Simulation summary

hybrid DFT (HSE06) predicts that the complex formed by a Cl atom occupying an O lattice site and a Sr atom occupying a Zr lattice site in monoclinic ZrO2 (charge -2, spin 1/2, on the O site with 3 Zr at a mean 2.09 Å, about C1 symmetry, nucleus: Zr with 7 O at 2.06 to 2.30 Å, 3.09 Å from the atom with the most spin) (remark: hardly checked against measurements for such a metal; much of the isotropic part may be the PAW potential's error; the isotropic part is numerically unsure by about 3 MHz; the orbital term is left out, and may be large; the isotropic part lacks core polarization) has a ⁹¹Zr isotropic hyperfine coupling constant of 31.6 MHz. hybrid DFT (HSE06) gives the complex formed by a F atom occupying an O lattice site and a Ta atom occupying a Hf lattice site in ordered Hf0.5Zr0.5O2 (Pc, #7) (polar orthorhombic phase, Hf and Zr in alternate (001) planes, charge -1, spin 1/2, on the O site with 2 Hf and 2 Zr at a mean 2.19 Å, about C1 symmetry, nucleus: Zr with 6 O at 1.99 to 2.29 Å and 1 F at 2.33 Å, 3.88 Å from the atom with the most spin) (remark: hardly checked against measurements for such a metal; this charge is never the stable one; the isotropic part is numerically unsure by about 3 MHz; the isotropic part lacks core polarization) a ⁹¹Zr isotropic hyperfine coupling constant of -8.28 MHz.